Relaxed structures from a DFT study of Zn at the Σ11 (332)[1-10] symmetric tilt grain boundary in fcc Cu

They can include metastable forms and reference structures, such as a clean host or a free molecule. Learned potentials proposed many of the starting structures, and made any amorphous part.

A periodic cell (Cu247Zn), relaxed in r2SCAN with the first 40 atoms held:
248
Lattice="10.1135 0 0 5.0567 11.8591 0 0 0 24.1077" pbc="T T T"
Cu 1.264 0.145 0.593
Cu 3.793 0.145 0.593
Cu 6.321 0.145 0.593
Cu 8.849 0.145 0.593
Cu 2.528 2.314 0.646
Cu 5.057 2.314 0.646
Cu 7.585 2.314 0.646
Cu 10.113 2.314 0.646
Cu 3.793 4.415 1.07
Cu 6.321 4.415 1.07
Cu 8.849 4.415 1.07
Cu 11.377 4.415 1.07
Cu 5.057 6.715 1.414
Cu 7.585 6.715 1.414
Cu 10.113 6.715 1.414
Cu 12.641 6.715 1.414
Cu 6.321 8.959 1.498
Cu 8.849 8.959 1.498
Cu 11.377 8.959 1.498
Cu 13.906 8.959 1.498
Cu 3.793 3.03 22.609
Cu 6.321 3.03 22.609
Cu 8.849 3.03 22.609
Cu 11.377 3.03 22.609
Cu 2.528 0.786 22.694
Cu 5.057 0.786 22.694
Cu 7.585 0.786 22.694
Cu 10.113 0.786 22.694
Cu 6.321 10.344 23.037
Cu 8.849 10.344 23.037
Cu 11.377 10.344 23.037
Cu 13.906 10.344 23.037
Cu 3.793 6.074 23.515
Cu 6.321 6.074 23.515
Cu 8.849 6.074 23.515
Cu 11.377 6.074 23.515
Cu 5.057 8.244 23.462
Cu 7.585 8.244 23.462
Cu 10.113 8.244 23.462
Cu 12.641 8.244 23.462
Cu 5.057 10.945 2.362
Cu 7.585 10.947 2.364
Cu 10.113 10.947 2.365
Cu 12.642 10.946 2.364
Cu 1.265 1.305 2.697
Cu 3.793 1.306 2.699
Cu 6.321 1.305 2.699
Cu 8.849 1.305 2.697
Cu 2.528 3.449 2.984
Cu 5.056 3.449 2.985
Cu 7.584 3.449 2.984
Cu 10.113 3.449 2.983
Cu 3.793 5.651 3.295
Cu 6.32 5.651 3.295
Cu 8.849 5.651 3.295
Cu 11.377 5.651 3.295
Cu 5.056 7.884 3.575
Cu 7.585 7.884 3.576
Cu 10.113 7.884 3.576
Cu 12.641 7.884 3.576
Cu 6.32 9.935 4.185
Cu 8.848 9.937 4.187
Cu 11.376 9.937 4.187
Cu 13.904 9.935 4.186
Cu 2.526 0.228 4.617
Cu 5.055 0.228 4.619
Cu 7.583 0.228 4.617
Cu 10.111 0.225 4.611
Cu 1.262 2.408 4.918
Cu 3.79 2.409 4.922
Cu 6.319 2.409 4.921
Cu 8.847 2.408 4.918
Cu 2.53 4.593 5.206
Cu 5.056 4.593 5.209
Cu 7.582 4.593 5.206
Cu 10.113 4.592 5.207
Cu 3.792 6.787 5.514
Cu 6.32 6.787 5.514
Cu 8.849 6.785 5.516
Cu 11.377 6.786 5.516
Cu 5.056 8.896 6.024
Cu 7.585 8.896 6.026
Cu 10.113 8.896 6.026
Cu 12.64 8.896 6.026
Cu 6.32 11.002 6.536
Cu 8.848 11.005 6.54
Cu 11.376 11.005 6.54
Cu 13.904 11.003 6.536
Cu 2.53 1.34 6.847
Cu 5.056 1.341 6.848
Cu 7.584 1.34 6.846
Cu 10.113 1.333 6.835
Cu 3.796 3.527 7.134
Cu 6.32 3.527 7.134
Cu 8.844 3.53 7.126
Cu 11.386 3.53 7.127
Cu 2.532 5.709 7.435
Cu 5.057 5.709 7.435
Cu 7.583 5.709 7.434
Cu 10.114 5.707 7.435
Cu 3.793 7.859 7.864
Cu 6.32 7.859 7.863
Cu 8.85 7.856 7.864
Cu 11.377 7.856 7.864
Cu 5.055 9.906 8.481
Cu 7.586 9.903 8.482
Cu 10.112 9.906 8.482
Cu 12.638 9.904 8.482
Cu 1.27 0.27 8.761
Cu 3.794 0.28 8.764
Cu 6.318 0.28 8.764
Cu 8.841 0.269 8.761
Cu 2.542 2.485 9.076
Cu 5.058 2.484 9.073
Cu 7.574 2.485 9.075
Zn 10.114 2.48 9.077
Cu 3.795 4.633 9.354
Cu 6.317 4.634 9.354
Cu 8.84 4.645 9.355
Cu 11.386 4.645 9.355
Cu 5.055 6.853 9.687
Cu 7.581 6.857 9.689
Cu 10.112 6.853 9.689
Cu 12.642 6.856 9.689
Cu 3.79 8.834 10.567
Cu 6.317 8.835 10.567
Cu 8.846 8.833 10.568
Cu 11.374 8.832 10.568
Cu 5.055 11.077 10.647
Cu 7.585 11.076 10.647
Cu 10.112 11.074 10.647
Cu 12.639 11.076 10.647
Cu 1.277 1.519 11.012
Cu 3.799 1.519 10.994
Cu 6.32 1.519 10.993
Cu 8.84 1.519 11.01
Cu 2.53 3.627 11.409
Cu 5.057 3.624 11.406
Cu 7.583 3.626 11.408
Cu 10.113 3.63 11.423
Cu 3.791 5.795 11.459
Cu 6.319 5.794 11.459
Cu 8.847 5.8 11.462
Cu 11.376 5.799 11.462
Cu 5.055 9.542 12.708
Cu 7.584 9.545 12.707
Cu 10.112 9.547 12.707
Cu 12.64 9.545 12.708
Cu 6.318 11.705 12.654
Cu 8.847 11.713 12.651
Cu 11.375 11.714 12.65
Cu 13.905 11.706 12.654
Cu 3.789 7.446 13.128
Cu 6.319 7.446 13.128
Cu 8.847 7.449 13.131
Cu 11.375 7.449 13.13
Cu 2.526 5.15 13.467
Cu 5.054 5.148 13.465
Cu 7.583 5.15 13.467
Cu 10.111 5.154 13.471
Cu 1.264 2.906 13.554
Cu 3.793 2.905 13.55
Cu 6.321 2.905 13.551
Cu 8.849 2.906 13.554
Cu 2.527 0.917 14.417
Cu 5.055 0.918 14.417
Cu 7.584 0.918 14.417
Cu 10.112 0.918 14.417
Cu 6.319 10.555 14.758
Cu 8.847 10.556 14.756
Cu 11.376 10.556 14.756
Cu 13.905 10.555 14.758
Cu 5.055 8.41 15.044
Cu 7.583 8.412 15.045
Cu 10.112 8.413 15.045
Cu 12.641 8.412 15.045
Cu 3.791 6.211 15.353
Cu 6.319 6.21 15.353
Cu 8.847 6.212 15.355
Cu 11.376 6.212 15.355
Cu 2.528 3.98 15.631
Cu 5.057 3.98 15.63
Cu 7.585 3.98 15.631
Cu 10.113 3.98 15.632
Cu 1.264 1.928 16.24
Cu 3.792 1.927 16.24
Cu 6.32 1.927 16.24
Cu 8.849 1.928 16.239
Cu 5.057 11.636 16.671
Cu 7.585 11.635 16.671
Cu 10.113 11.635 16.67
Cu 12.641 11.635 16.67
Cu 6.321 9.453 16.977
Cu 8.849 9.454 16.977
Cu 11.379 9.454 16.977
Cu 13.907 9.453 16.977
Cu 5.056 7.27 17.268
Cu 7.584 7.27 17.268
Cu 10.112 7.27 17.268
Cu 12.641 7.27 17.268
Cu 3.793 5.076 17.574
Cu 6.321 5.076 17.574
Cu 8.85 5.077 17.575
Cu 11.378 5.077 17.575
Cu 2.527 2.966 18.081
Cu 5.056 2.966 18.081
Cu 7.584 2.966 18.081
Cu 10.113 2.966 18.081
Cu 1.262 0.857 18.589
Cu 3.791 0.857 18.589
Cu 6.319 0.857 18.589
Cu 8.847 0.857 18.589
Cu 5.056 10.522 18.898
Cu 7.585 10.522 18.898
Cu 10.113 10.522 18.898
Cu 12.641 10.522 18.898
Cu 3.791 8.339 19.19
Cu 6.319 8.338 19.19
Cu 8.847 8.339 19.19
Cu 11.375 8.339 19.19
Cu 5.055 6.157 19.495
Cu 7.584 6.157 19.495
Cu 10.112 6.157 19.495
Cu 12.64 6.157 19.495
Cu 3.792 4.006 19.923
Cu 6.32 4.005 19.923
Cu 8.848 4.006 19.923
Cu 11.377 4.006 19.923
Cu 2.527 1.954 20.531
Cu 5.056 1.953 20.531
Cu 7.584 1.953 20.531
Cu 10.112 1.953 20.531
Cu 6.321 11.581 20.811
Cu 8.85 11.581 20.811
Cu 11.378 11.581 20.811
Cu 13.907 11.581 20.811
Cu 5.057 9.38 21.123
Cu 7.585 9.38 21.123
Cu 10.113 9.38 21.123
Cu 12.641 9.38 21.123
Cu 3.793 7.236 21.412
Cu 6.321 7.236 21.412
Cu 8.849 7.236 21.412
Cu 11.378 7.236 21.411
Cu 2.528 5.016 21.745
Cu 5.057 5.016 21.745
Cu 7.585 5.016 21.745
Cu 10.113 5.016 21.745

A slab (Cu247Zn), relaxed in r2SCAN with the first 40 atoms held:
248
Lattice="10.1135 0 0 5.0567 11.8591 0 0 0 36.2" pbc="T T F"
Cu 3.795 3.041 16.538
Cu 6.323 3.041 16.538
Cu 8.852 3.041 16.538
Cu 11.379 3.041 16.538
Cu 2.531 0.816 16.65
Cu 5.059 0.816 16.65
Cu 7.587 0.816 16.65
Cu 10.115 0.816 16.65
Cu 6.323 10.397 17.02
Cu 8.852 10.397 17.02
Cu 11.379 10.397 17.02
Cu 13.908 10.397 17.02
Cu 3.795 6.149 17.54
Cu 6.323 6.149 17.54
Cu 8.852 6.149 17.54
Cu 11.379 6.149 17.54
Cu 5.059 8.313 17.496
Cu 7.587 8.313 17.496
Cu 10.115 8.313 17.496
Cu 12.644 8.313 17.496
Cu 1.266 0.22 18.663
Cu 3.795 0.22 18.663
Cu 6.323 0.22 18.663
Cu 8.852 0.22 18.663
Cu 2.531 2.384 18.707
Cu 5.059 2.384 18.707
Cu 7.587 2.384 18.707
Cu 10.115 2.384 18.707
Cu 3.795 4.467 19.183
Cu 6.323 4.467 19.183
Cu 8.852 4.467 19.183
Cu 11.379 4.467 19.183
Cu 5.059 6.745 19.553
Cu 7.587 6.745 19.553
Cu 10.115 6.745 19.553
Cu 12.644 6.745 19.553
Cu 6.323 8.971 19.665
Cu 8.852 8.971 19.665
Cu 11.379 8.971 19.665
Cu 13.908 8.971 19.665
Cu 6.319 11.565 6.494
Cu 8.847 11.565 6.494
Cu 11.376 11.564 6.494
Cu 13.904 11.565 6.494
Cu 5.055 9.449 6.796
Cu 7.583 9.449 6.796
Cu 10.112 9.449 6.796
Cu 12.64 9.449 6.796
Cu 3.791 7.312 7.146
Cu 6.319 7.312 7.146
Cu 8.848 7.312 7.146
Cu 11.376 7.312 7.146
Cu 2.527 5.166 7.498
Cu 5.055 5.166 7.498
Cu 7.584 5.166 7.498
Cu 10.112 5.166 7.498
Cu 3.792 3.022 7.849
Cu 6.32 3.022 7.849
Cu 8.848 3.022 7.849
Cu 11.377 3.022 7.849
Cu 2.527 0.907 8.238
Cu 5.055 0.907 8.238
Cu 7.584 0.907 8.238
Cu 10.112 0.907 8.238
Cu 6.321 10.576 8.7
Cu 8.849 10.576 8.7
Cu 11.377 10.576 8.7
Cu 13.906 10.576 8.7
Cu 5.057 8.392 9.038
Cu 7.585 8.392 9.038
Cu 10.114 8.392 9.038
Cu 12.642 8.392 9.038
Cu 3.792 6.22 9.392
Cu 6.321 6.22 9.393
Cu 8.849 6.22 9.392
Cu 11.377 6.22 9.392
Cu 2.529 4.053 9.754
Cu 5.058 4.053 9.754
Cu 7.586 4.053 9.754
Cu 10.114 4.053 9.754
Cu 1.266 1.912 10.167
Cu 3.794 1.912 10.167
Cu 6.322 1.912 10.167
Cu 8.851 1.912 10.167
Cu 5.059 11.65 10.591
Cu 7.588 11.65 10.591
Cu 10.116 11.65 10.591
Cu 12.644 11.65 10.591
Cu 6.324 9.475 10.936
Cu 8.852 9.475 10.936
Cu 11.38 9.475 10.936
Cu 13.909 9.475 10.936
Cu 5.059 7.299 11.287
Cu 7.588 7.299 11.287
Cu 10.116 7.299 11.287
Cu 12.645 7.299 11.287
Cu 3.795 5.126 11.654
Cu 6.324 5.126 11.654
Cu 8.852 5.126 11.654
Cu 11.381 5.126 11.654
Cu 2.53 2.977 12.062
Cu 5.058 2.977 12.062
Cu 7.586 2.977 12.062
Cu 10.115 2.976 12.062
Cu 1.264 0.862 12.524
Cu 3.792 0.862 12.523
Cu 6.321 0.862 12.523
Cu 8.849 0.862 12.523
Cu 5.056 10.547 12.851
Cu 7.585 10.547 12.851
Cu 10.113 10.547 12.851
Cu 12.641 10.547 12.851
Cu 3.791 8.379 13.187
Cu 6.32 8.379 13.188
Cu 8.848 8.379 13.187
Cu 11.376 8.379 13.187
Cu 5.056 6.207 13.545
Cu 7.584 6.207 13.545
Cu 10.112 6.208 13.545
Cu 12.641 6.208 13.546
Cu 3.793 4.03 13.945
Cu 6.321 4.03 13.945
Cu 8.85 4.03 13.945
Cu 11.378 4.03 13.945
Cu 2.529 1.957 14.467
Cu 5.057 1.957 14.467
Cu 7.586 1.956 14.467
Cu 10.114 1.957 14.467
Cu 6.323 11.606 14.767
Cu 8.851 11.606 14.767
Cu 11.379 11.606 14.766
Cu 13.907 11.606 14.767
Cu 5.058 9.427 15.109
Cu 7.587 9.428 15.109
Cu 10.115 9.428 15.109
Cu 12.643 9.428 15.109
Cu 3.795 7.301 15.439
Cu 6.323 7.3 15.439
Cu 8.851 7.301 15.439
Cu 11.38 7.301 15.439
Cu 2.53 5.069 15.775
Cu 5.059 5.069 15.775
Cu 7.587 5.069 15.776
Cu 10.116 5.069 15.775
Cu 5.058 10.999 20.429
Cu 7.587 10.999 20.429
Cu 10.115 10.999 20.428
Cu 12.644 10.998 20.428
Cu 1.266 1.37 20.761
Cu 3.795 1.371 20.763
Cu 6.323 1.371 20.765
Cu 8.851 1.371 20.763
Cu 2.53 3.498 21.095
Cu 5.058 3.498 21.094
Cu 7.586 3.498 21.093
Cu 10.114 3.498 21.095
Cu 3.794 5.676 21.437
Cu 6.323 5.676 21.435
Cu 8.85 5.676 21.437
Cu 11.379 5.676 21.436
Cu 5.057 7.886 21.735
Cu 7.586 7.886 21.735
Cu 10.114 7.885 21.736
Cu 12.642 7.885 21.736
Cu 6.321 9.96 22.258
Cu 8.85 9.959 22.259
Cu 11.378 9.959 22.259
Cu 13.905 9.959 22.259
Cu 2.527 0.278 22.659
Cu 5.055 0.278 22.658
Cu 7.583 0.277 22.658
Cu 10.112 0.278 22.66
Cu 1.262 2.445 23.01
Cu 3.79 2.448 23.014
Cu 6.318 2.449 23.018
Cu 8.847 2.447 23.014
Cu 2.527 4.618 23.354
Cu 5.056 4.617 23.352
Cu 7.583 4.617 23.352
Cu 10.112 4.618 23.355
Cu 3.791 6.791 23.681
Cu 6.319 6.791 23.678
Cu 8.848 6.791 23.681
Cu 11.376 6.79 23.681
Cu 5.056 8.906 24.14
Cu 7.585 8.906 24.14
Cu 10.113 8.904 24.143
Cu 12.641 8.904 24.142
Cu 6.322 11.056 24.549
Cu 11.379 11.055 24.549
Cu 13.907 11.055 24.55
Cu 8.851 11.055 24.55
Cu 2.529 1.37 24.919
Cu 5.058 1.369 24.917
Cu 7.586 1.368 24.917
Cu 10.115 1.369 24.919
Cu 3.794 3.543 25.264
Cu 6.322 3.545 25.269
Cu 8.85 3.543 25.264
Cu 11.379 3.538 25.256
Cu 2.53 5.721 25.616
Cu 5.059 5.72 25.611
Cu 7.585 5.72 25.611
Cu 10.114 5.721 25.616
Cu 3.794 7.841 26.037
Cu 6.321 7.841 26.035
Cu 8.847 7.841 26.037
Cu 11.377 7.84 26.04
Cu 5.056 9.983 26.449
Cu 7.584 9.983 26.449
Cu 10.112 9.981 26.45
Cu 12.641 9.981 26.45
Cu 1.262 0.291 26.812
Cu 3.79 0.291 26.812
Cu 6.319 0.288 26.811
Cu 8.848 0.291 26.812
Cu 2.526 2.466 27.17
Cu 5.056 2.461 27.167
Cu 7.583 2.461 27.167
Cu 10.113 2.466 27.17
Cu 3.795 4.644 27.5
Cu 6.319 4.645 27.505
Cu 8.843 4.644 27.5
Cu 11.376 4.641 27.491
Cu 5.056 6.835 27.966
Cu 7.58 6.835 27.967
Cu 10.108 6.835 27.971
Cu 12.641 6.835 27.97
Cu 6.318 8.951 28.354
Cu 8.844 8.951 28.354
Cu 11.375 8.95 28.356
Cu 13.905 8.95 28.355
Cu 5.054 11.097 28.706
Cu 7.581 11.097 28.706
Cu 10.109 11.094 28.706
Cu 12.639 11.094 28.705
Cu 1.261 1.385 29.058
Cu 3.791 1.38 29.059
Cu 6.318 1.378 29.058
Cu 8.845 1.381 29.059
Cu 2.53 3.519 29.415
Cu 5.056 3.516 29.41
Cu 7.579 3.516 29.41
Cu 10.105 3.519 29.414
Cu 3.799 5.633 29.716
Cu 6.317 5.632 29.712
Cu 8.835 5.633 29.716
Zn 11.374 5.664 29.801

A slab (Cu247Zn), relaxed in r2SCAN with the first 40 atoms held:
248
Lattice="10.1135 0 0 5.0567 11.8591 0 0 0 36.2" pbc="T T F"
Cu 3.795 3.041 16.538
Cu 6.323 3.041 16.538
Cu 8.852 3.041 16.538
Cu 11.379 3.041 16.538
Cu 2.531 0.816 16.65
Cu 5.059 0.816 16.65
Cu 7.587 0.816 16.65
Cu 10.115 0.816 16.65
Cu 6.323 10.397 17.02
Cu 8.852 10.397 17.02
Cu 11.379 10.397 17.02
Cu 13.908 10.397 17.02
Cu 3.795 6.149 17.54
Cu 6.323 6.149 17.54
Cu 8.852 6.149 17.54
Cu 11.379 6.149 17.54
Cu 5.059 8.313 17.496
Cu 7.587 8.313 17.496
Cu 10.115 8.313 17.496
Cu 12.644 8.313 17.496
Cu 1.266 0.22 18.663
Cu 3.795 0.22 18.663
Cu 6.323 0.22 18.663
Cu 8.852 0.22 18.663
Cu 2.531 2.384 18.707
Cu 5.059 2.384 18.707
Cu 7.587 2.384 18.707
Cu 10.115 2.384 18.707
Cu 3.795 4.467 19.183
Cu 6.323 4.467 19.183
Cu 8.852 4.467 19.183
Cu 11.379 4.467 19.183
Cu 5.059 6.745 19.553
Cu 7.587 6.745 19.553
Cu 10.115 6.745 19.553
Cu 12.644 6.745 19.553
Cu 6.323 8.971 19.665
Cu 8.852 8.971 19.665
Cu 11.379 8.971 19.665
Cu 13.908 8.971 19.665
Cu 6.319 11.564 6.495
Cu 8.848 11.564 6.495
Cu 11.376 11.564 6.495
Cu 13.904 11.564 6.495
Cu 5.055 9.449 6.797
Cu 7.584 9.449 6.797
Cu 10.112 9.449 6.796
Cu 12.64 9.449 6.796
Cu 3.791 7.311 7.146
Cu 6.32 7.311 7.147
Cu 8.848 7.312 7.147
Cu 11.377 7.311 7.146
Cu 2.527 5.166 7.499
Cu 5.056 5.166 7.499
Cu 7.584 5.166 7.499
Cu 10.112 5.166 7.499
Cu 3.792 3.021 7.85
Cu 6.32 3.021 7.85
Cu 8.849 3.021 7.85
Cu 11.377 3.021 7.85
Cu 2.527 0.907 8.238
Cu 5.056 0.907 8.238
Cu 7.584 0.907 8.238
Cu 10.113 0.907 8.238
Cu 6.321 10.575 8.701
Cu 8.849 10.575 8.701
Cu 11.378 10.575 8.701
Cu 13.906 10.575 8.701
Cu 5.057 8.391 9.038
Cu 7.586 8.391 9.038
Cu 10.114 8.391 9.038
Cu 12.642 8.391 9.038
Cu 3.792 6.22 9.393
Cu 6.321 6.22 9.393
Cu 8.849 6.22 9.393
Cu 11.378 6.22 9.393
Cu 2.53 4.053 9.755
Cu 5.058 4.053 9.755
Cu 7.586 4.053 9.755
Cu 10.115 4.053 9.755
Cu 1.266 1.912 10.167
Cu 3.794 1.912 10.167
Cu 6.323 1.912 10.167
Cu 8.851 1.912 10.167
Cu 5.06 11.65 10.591
Cu 10.117 11.65 10.591
Cu 12.645 11.65 10.591
Cu 7.588 11.65 10.591
Cu 6.324 9.475 10.936
Cu 8.852 9.475 10.936
Cu 11.381 9.475 10.936
Cu 13.909 9.475 10.936
Cu 5.06 7.299 11.287
Cu 7.588 7.299 11.287
Cu 10.117 7.299 11.287
Cu 12.645 7.299 11.287
Cu 3.796 5.126 11.655
Cu 6.324 5.126 11.655
Cu 8.852 5.126 11.655
Cu 11.381 5.126 11.655
Cu 2.53 2.976 12.063
Cu 5.058 2.976 12.063
Cu 7.587 2.976 12.063
Cu 10.115 2.976 12.063
Cu 1.264 0.862 12.523
Cu 3.793 0.862 12.523
Cu 6.321 0.862 12.523
Cu 8.849 0.862 12.524
Cu 5.056 10.547 12.851
Cu 7.585 10.547 12.851
Cu 10.113 10.547 12.851
Cu 12.641 10.547 12.851
Cu 3.791 8.379 13.188
Cu 6.32 8.379 13.188
Cu 8.848 8.379 13.188
Cu 11.376 8.379 13.188
Cu 5.056 6.207 13.546
Cu 7.584 6.208 13.546
Cu 10.113 6.208 13.546
Cu 12.641 6.207 13.546
Cu 3.793 4.03 13.945
Cu 6.322 4.03 13.946
Cu 8.85 4.03 13.945
Cu 11.378 4.03 13.945
Cu 2.529 1.956 14.467
Cu 5.058 1.956 14.467
Cu 7.586 1.956 14.468
Cu 10.115 1.956 14.468
Cu 6.323 11.606 14.767
Cu 8.851 11.606 14.766
Cu 11.379 11.606 14.766
Cu 13.908 11.606 14.767
Cu 5.058 9.428 15.109
Cu 7.587 9.428 15.109
Cu 10.115 9.428 15.109
Cu 12.643 9.428 15.109
Cu 3.795 7.301 15.439
Cu 6.323 7.301 15.439
Cu 8.852 7.301 15.439
Cu 11.38 7.301 15.439
Cu 2.53 5.069 15.776
Cu 5.059 5.069 15.776
Cu 7.587 5.069 15.776
Cu 10.116 5.069 15.776
Cu 5.058 10.998 20.427
Cu 7.587 10.998 20.427
Cu 10.115 10.998 20.427
Cu 12.644 10.998 20.427
Cu 1.266 1.371 20.763
Cu 3.795 1.37 20.764
Cu 6.323 1.37 20.764
Cu 8.851 1.37 20.764
Cu 2.53 3.498 21.094
Cu 5.058 3.498 21.094
Cu 7.586 3.497 21.093
Cu 10.115 3.497 21.094
Cu 3.794 5.675 21.436
Cu 6.322 5.676 21.437
Cu 8.85 5.675 21.436
Cu 11.379 5.674 21.435
Cu 5.057 7.885 21.736
Cu 7.585 7.885 21.736
Cu 10.113 7.885 21.736
Cu 12.641 7.885 21.735
Cu 6.32 9.959 22.257
Cu 8.849 9.958 22.258
Cu 11.377 9.958 22.258
Cu 13.905 9.958 22.258
Cu 2.525 0.277 22.656
Cu 5.055 0.276 22.658
Cu 7.582 0.276 22.659
Cu 10.111 0.277 22.656
Cu 1.261 2.447 23.015
Cu 3.789 2.448 23.015
Cu 6.318 2.448 23.015
Cu 8.846 2.448 23.015
Cu 2.526 4.615 23.353
Cu 5.054 4.615 23.352
Cu 7.582 4.615 23.352
Cu 10.111 4.615 23.353
Cu 3.79 6.789 23.68
Cu 6.318 6.79 23.681
Cu 8.847 6.789 23.68
Cu 11.375 6.787 23.676
Cu 5.056 8.904 24.139
Cu 7.583 8.904 24.139
Cu 10.112 8.903 24.14
Cu 12.64 8.903 24.14
Cu 6.321 11.053 24.548
Cu 8.848 11.053 24.548
Cu 13.907 11.054 24.547
Cu 11.378 11.052 24.552
Cu 2.529 1.366 24.915
Cu 5.056 1.367 24.915
Cu 7.585 1.367 24.915
Cu 10.113 1.366 24.915
Cu 3.792 3.542 25.267
Cu 6.321 3.541 25.267
Cu 8.849 3.542 25.267
Cu 11.377 3.541 25.265
Cu 2.528 5.717 25.613
Cu 5.057 5.717 25.613
Cu 7.584 5.717 25.612
Cu 10.113 5.718 25.613
Cu 3.792 7.839 26.034
Cu 6.319 7.84 26.036
Cu 8.847 7.839 26.034
Cu 11.376 7.837 26.031
Cu 5.054 9.981 26.449
Cu 7.583 9.982 26.449
Cu 12.639 9.977 26.45
Cu 10.112 9.977 26.45
Cu 1.261 0.29 26.809
Cu 3.79 0.286 26.811
Cu 6.318 0.289 26.808
Cu 8.845 0.286 26.81
Cu 2.526 2.459 27.164
Cu 5.053 2.458 27.165
Cu 7.583 2.458 27.165
Cu 10.11 2.459 27.164
Cu 3.79 4.64 27.503
Cu 6.318 4.639 27.503
Cu 8.845 4.641 27.503
Cu 11.374 4.64 27.5
Cu 5.056 6.831 27.964
Cu 7.578 6.831 27.964
Cu 10.103 6.827 27.964
Cu 12.643 6.827 27.964
Cu 6.317 8.949 28.354
Cu 8.835 8.949 28.358
Cu 13.912 8.948 28.358
Zn 11.374 8.922 28.511
Cu 5.054 11.096 28.704
Cu 7.578 11.096 28.704
Cu 10.105 11.1 28.709
Cu 12.641 11.1 28.709
Cu 1.26 1.383 29.056
Cu 3.787 1.383 29.057
Cu 6.316 1.383 29.057
Cu 8.846 1.383 29.057
Cu 2.523 3.519 29.407
Cu 5.052 3.517 29.408
Cu 7.58 3.517 29.408
Cu 10.109 3.519 29.406
Cu 3.79 5.631 29.71
Cu 6.316 5.631 29.71
Cu 8.842 5.631 29.71
Cu 11.372 5.634 29.706
